Computed values

| Crystal | Symmetry | System | Functional | Electronic DOS in a window of about ±0.2 eV centered on the Fermi energy [states/eV per atom] |
|---|---|---|---|---|
| Y3ZnGa3Ge2 (yttrium zinc gallium germanide) | P-62m, #189 | (10-10) surface plane, 12.2 Å thick layer | GGA-PBEsol | 0.368 |